Computed values

According to rev-vdW-DF2, a neutral W vacancy in WMoSe2Te2 (P-6m2) (24-atom cell) (remark: doubtful) has a cell spin magnetic moment of 0.455 μ_B and a largest local magnetic moment (spin contribution) of 0.086 μ_B.
At the PET-OMat-S (machine-learned potential) level, Mg2Cd2TeSe3 (C2) shows an isotropic shear modulus μ (Hill approximation) of 15.15 GPa, an E<sub>Hill</sub> of 40.57 GPa, a highest Gamma-point phonon wavenumber of the calculated cell of 272.7 cm-1, an energy of mixing ΔE<sub>mix</sub> (reference states: MgCdTe<sub>2</sub> and MgCdSe<sub>2</sub>, both in space group I-42d) of 8.131 meV atom⁻¹, a VRH Poisson's ratio of 0.339 and an aggregate compressional wave velocity V<sub>P</sub> of 3.754 km s⁻¹.
According to GGA-PBEsol, neutral V<sub>Sb</sub> (next to 3 Al and 1 In) in Al<sub>2</sub>In<sub>4</sub>P<sub>3</sub>Sb<sub>3</sub> (No. 156) (36-atom cell, from the pure elements) has an E<sub>f</sub> of 3.13 eV.
According to PBE+D3(BJ), a sheet of InPN2 (P3m1) (3 layers) (remark: doubtful) has a work function of 4.14 eV.
At the GGA-PBE level, the beta-MnNi(110) surface (10.1 Å film) (remark: doubtful: it includes the strain energy of another functional's geometry) shows a surface energy σ of 1.71 J/m².
According to PET-MAD-S 1.6 (machine-learned potential), Au<sub>3</sub>AgMg<sub>4</sub> (No. 229) has a volume per atom of 17.6 Å³ per atom.
According to r2SCAN meta-GGA, a slab model of the (100) surface of iridium monosilicide (IrSi) (about 8 Å thick, with Al for the outermost Si) has a work function of 4.57 eV.
At the MEAM (force field) level, the L11 CuNi(10-10) surface (4.3 Å film) shows a surface energy σ of 1.58 J/m².
At the EAM (force field) level, Pt2Co5Ni (Immm) shows a volume per atom of 11.8 Å³ per atom.
According to GGA-PBEsol, the TaBaSbO<sub>6</sub>(11-20) surface (No. 149) (5.4 Å film) has a VBM depth below vacuum of 6.39 eV.
According to r2SCAN meta-GGA, neutral V<sub>As</sub> in indium arsenide (InAs) (32-atom cell, As-rich) (remark: doubtful: it includes the strain energy of another functional's geometry) has an E<sub>f</sub> of 3.31 eV.
According to PET-OMat-S (machine-learned potential), Ti3Co2NiSi3 (Amm2) has an isotropic shear modulus μ (Hill approximation) of 88.99 GPa and an E<sub>Hill</sub> of 228.1 GPa.
According to GGA-PBEsol, the SnCuAg<sub>2</sub>(010) surface (No. 11) (6.8 Å film) (remark: doubtful: the k-mesh, or the interpolation on it, may be too coarse) has a density of states within about 0.2 eV of the Fermi energy of 0.358 states/eV per atom.
According to r2SCAN meta-GGA, the (110) surface of Fe2CoNi (P4/mmm) (8.1 Å film) has a work function of 4.83 eV.
According to PBE0, ordered AlAs<sub>0.5</sub>P<sub>0.5</sub> (No. 115) (remark: doubtful: it includes the strain energy of another functional's geometry) has an energy of mixing ΔE<sub>mix</sub> (reference states: AlAs and AlP, both in space group F-43m) of 8.590 meV atom⁻¹.
According to GGA-PBE, Al<sub>2</sub>Fe<sub>4</sub>NbTa (No. 166) has an isotropic shear modulus μ (Hill approximation) of 134.3 GPa, an E<sub>Hill</sub> of 333.9 GPa, a C<sub>11</sub> of 396.3 GPa, a C<sub>12</sub> of 127.6 GPa and a C<sub>13</sub> of 126.3 GPa.
At the GGA-PBE level, monoclinic CoGe (C2/m) shows a density of states within about 0.2 eV of the Fermi energy of 0.575 states/eV per atom.
At the r2SCAN meta-GGA level, NbTiSr<sub>2</sub>O<sub>6</sub> (No. 87) (remark: doubtful: it includes the strain energy of another functional's geometry) shows an enthalpy of formation of -3.34 eV atom⁻¹.
At the GGA-PBE level, the (11-20) surface of Cs2FI (R-3m) (9.6 Å film) shows a surface energy σ of 0.03 J/m².
At the GGA-PBE level, Pb<sub>In</sub> (site 2 of 4) in GaIn<sub>2</sub>Sb<sub>3</sub> (No. 6) (25% Pb) shows a cell length a of 8.105 Å, a unit-cell parameter b of 4.613 Å, a lattice constant c of 11.35 Å, a ⟨d⟩ from the doped site to its 4 NNs of 3.014 Å and a change in cell volume per atom of 3.103 %.
According to PBE+D3(BJ), a 2D sheet of ZrHfN<sub>2</sub>Cl<sub>2</sub> (No. 12) (2 layers) has an electron affinity (EA) of 4.54 eV.
According to PBE+D3(BJ), PtSnS<sub>4</sub> (No. 10) has a bulk modulus B<sub>0</sub> of 45 GPa.
According to PW91, Ti<sub>3</sub>HfLa<sub>4</sub>O<sub>14</sub> (No. 166) has a CBM effective mass of 1.08 m₀.
According to MACE-MPA-0 (machine-learned potential), a neutral Fe vacancy in Fe2PtNi (Cmmm) (32-atom cell, from the pure elements) has an E<sub>f</sub> of 1.44 eV.
According to GGA-PBE, β-PbLi (No. 221) has a density of states within about 0.4 eV of the Fermi energy of 0.363 states/eV per atom.
At the PET-MAD-S 1.6 (machine-learned potential) level, the Ga<sub>3</sub>SbAs<sub>2</sub>(11-20) surface (No. 156) (8.4 Å film) shows a surface energy σ of 0.59 J/m².
According to vdW-DF-cx, Pb<sub>Bi</sub> in a sheet of BiSbS<sub>3</sub> (1 in 4) (remark: doubtful: it includes the strain energy of another functional's geometry) has a substitution energy E<sub>sub</sub> of 0.36 eV.
At the revTPSS level, Cu<sub>Ni</sub> in C15 Ni<sub>2</sub>Sc (25% Cu) shows a density of states within about 0.4 eV of the Fermi energy of 0.644 states/eV per atom.
According to GGA-PBEsol, NiPtHf<sub>2</sub>Ge<sub>2</sub> (No. 160) (remark: without LO-TO splitting) has a highest optical phonon frequency at Γ of 246 cm-1.
According to revPBE, Zr<sub>2</sub>TiY (No. 156) has a density of states within about 0.4 eV of the Fermi energy of 1.317 states/eV per atom.
At the PW91 level, the (110) surface of indium (In) (No. 229) (7.9 Å film) shows a calculated band gap E<sub>g</sub> of 0.00 eV. Measurements on bulk In (I4/mmm) find a band gap of 0 eV (a metal, no gap).
According to HSE06@PBE, the ordered Li<sub>3</sub>Sb<sub>0.5</sub>As<sub>0.5</sub>(10-10) surface (No. 166) (6.5 Å film) has a VBM depth below vacuum of 3.68 eV.